Computed values

DFT (r2SCAN) run on Sr3Pt2P4 (space group C2/m) finished: plasma frequency = 3.47 eV, rms Fermi velocity = 4.93 ×10⁵ m/s, resistivity times mean free path = 23.2 ×10⁻¹⁶ Ω m², lowest plasma frequency = 1.74 eV, highest plasma frequency = 4.81 eV, resistivity times mean free path along best axis = 14.0 ×10⁻¹⁶ Ω m²
r2SCAN+rVV10 run on PtTiF6 (space group C2/m) finished: electron mass (along b) = 1.5 m_e, electron mass (along c) = 1.9 m_e
r2SCAN+rVV10 run on C12H8O3S (space group P-1) finished: elastic constant (C11) = 15.4 GPa, elastic constant (C12) = 7.2 GPa, elastic constant (C13) = 11.3 GPa, elastic constant (C22) = 32.6 GPa, elastic constant (C23) = 7.5 GPa, elastic constant (C33) = 22.4 GPa
DFT (r2SCAN) run on Y3PdIn3Si2 (space group P-62m) finished: wavelength (dip in reflectance) = 540 nm, reflectance (dip in reflectance) = 46 %
DFT (r2SCAN) run on Ca5Pt2Ga (space group I4/mcm) (remark: metallic, and in good metals electrons carry most of the heat) finished: bulk over shear modulus = 1.92, longitudinal sound speed = 3.79 km/s, transverse sound speed = 2.10 km/s, mean sound speed = 2.34 km/s, Debye temperature = 233 K, minimum lattice thermal conductivity = 0.50 W/(m K)
DFT (r2SCAN) run on Nb2CoB2 (space group Cmmm) finished: net magnetic moment = 0.00 μB per atom
r2SCAN+U run on FeSb4O12 (space group P1) finished: electrons per atom (filled shells, Fe 3d) = 5.7, band centre from the valence band top (filled shells, Fe 3d) = -5.43 eV, electrons per atom (filled shells, Sb 5s) = 0.7, band centre from the valence band top (filled shells, Sb 5s) = -8.27 eV, electrons per atom (filled shells, Sb 5p) = 1.1, band centre from the valence band top (filled shells, Sb 5p) = -4.85 eV
r2SCAN+U run on Fe6O5F7 (space group C2) finished: electron density of states mass = 19 m_e, effective density of conduction states at 300 K = 2.1e+21 per cm³, distance to the next conduction band of its spin = 0.08 eV, distance to the conduction bottom of the other spin = 0.07 eV, hole density of states mass = 15 m_e, effective density of valence states at 300 K = 1.5e+21 per cm³